orthorhombic Ti2PtPdSi2 (titanium platinum palladium silicide) (space group Pmn21) | DFT-r2SCAN | volume: 15 Å³ per atom
cubic Al4As3P (space group P-43m) | DFT (LDA) | bulk modulus K: 78 GPa